First-principles data

Task: estimate the rVV10 result for AlSiS (space group R-3m).
Answer: ΔEf -0.69 eV/atom

Q: What does PBEsol give for Mg3Hg3Se5Te (space group P3m1)?
A: The ΔEf is -0.68 eV/atom.

Q: What does rVV10 give for RbTaSCl4 (space group C2)?
A: The ΔEf is -1.67 eV/atom.

Task: estimate the SevenNet-0 (machine-learned potential) result for Sc3Ga (space group Pm-3m).
Answer: ΔEf -0.35 eV/atom

Q: What does PBEsol give for Lu2BiPO6 (space group R3m)?
A: The ΔEf is -2.47 eV/atom.

Task: estimate the optB88-vdW result for Hf3Al4B2 (space group R32).
Answer: ΔEf -0.31 eV/atom

Task: estimate the rMS-RPBEl result for Cu2SiSe3 (space group Cmc2_1).
Answer: ΔEf -0.18 eV/atom

Q: What does rSCAN give for C40 VSi2 (space group P6_222) (remark: doubtful: it includes the strain energy of another functional's geometry)?
A: The ΔEf is -0.45 eV/atom.
When VSi2 (P6222) is measured, the formation enthalpy is -125.52 kJ/mol (298 K).

Q: What does AM05 give for Ba2YO4 (space group I4/mmm)?
A: The ΔEf is -2.87 eV/atom.

Q: What does r2SCAN give for Ca3Nb2O8 (space group R-3m)?
A: The ΔEf is -3.11 eV/atom.

Q: What does r2SCAN+rVV10 give for VMnIrNi (space group Pmmm) (remark: doubtful)?
A: The ΔEf is -0.40 eV/atom.

Q: What does r2SCAN give for MgRuO4 (space group Pnc2)?
A: The ΔEf is -1.55 eV/atom.

Task: estimate the optB88-vdW result for ordered CsYMg0.5Zn0.5Se3 (space group Amm2) (remark: doubtful: it includes the strain energy of another functional's geometry).
Answer: ΔEf -1.70 eV/atom

Task: estimate the SevenNet-l3i5 (machine-learned potential) result for CdPb2Sn2Te5 (space group Imm2).
Answer: ΔEf -0.34 eV/atom

Task: estimate the r2SCAN result for CaYSn2 (space group P4/mmm).
Answer: ΔEf -0.68 eV/atom

Q: What does PBEsol give for InAl3N3P (space group Pm)?
A: The ΔEf is -0.78 eV/atom.

Q: What does RPA@r2SCAN give for Hf2N2Se (space group P-3m1)?
A: The ΔEf is -1.76 eV/atom.

Task: estimate the PBEsol result for IrSi2 (space group I4/mcm).
Answer: ΔEf -0.45 eV/atom

Task: estimate the SevenNet-l3i5 (machine-learned potential) result for ordered Mg0.5Cd0.5ZnZr (space group Imma) (remark: doubtful: it relaxed to a cell whose proportions differ from the given one's by over 8%).
Answer: ΔEf -0.13 eV/atom

Q: What does RPA@r2SCAN give for rock-salt InSe (space group Fm-3m)?
A: The ΔEf is -0.51 eV/atom.
When InSe (rhombohedral, R3m) is measured, the formation enthalpy is -118 kJ/mol (298 K).

Q: What does LDA give for Be2Ti (space group P6/mmm)?
A: The ΔEf is -0.14 eV/atom.

Q: What does PBEsol give for VGe3S8 (space group Immm) (remark: not the ground state; doubtful)?
A: The ΔEf is -0.28 eV/atom.

Task: estimate the PBEsol result for LiYS2 (space group I41/amd).
Answer: ΔEf -1.91 eV/atom

Q: What does r2SCAN+rVV10 give for ordered Mg0.25Zn0.75Se0.25Te0.75 (space group Pmm2)?
A: The ΔEf is -0.73 eV/atom.

Q: What does r2SCAN+D3(BJ) give for InAu2Sb (space group Pm) (remark: doubtful: it includes the strain energy of another functional's geometry)?
A: The ΔEf is -0.13 eV/atom.

Task: estimate the HSE06 result for TiNbAlC (space group P-3m1).
Answer: ΔEf -0.77 eV/atom

Q: What does r2SCAN give for Pb2CdS2Se (space group P3m1)?
A: The ΔEf is -0.68 eV/atom.

Q: What does PBEsol give for BaLaFeO4 (space group I4mm) (remark: doubtful)?
A: The ΔEf is -2.54 eV/atom.

Q: What does PBEsol give for ordered Sn0.1Ge0.2Si0.7 (space group R3m)?
A: The ΔEf is 0.06 eV/atom.

Task: estimate the PBEsol result for NiSnP (space group F-43m).
Answer: ΔEf -0.11 eV/atom

Q: What does r2SCAN+D3(BJ)+SOC give for ZrIrP (space group F-43m)?
A: The ΔEf is -1.07 eV/atom.

Task: estimate the r2SCAN+rVV10 result for RuIrNiAl3 (space group P4mm).
Answer: ΔEf -0.84 eV/atom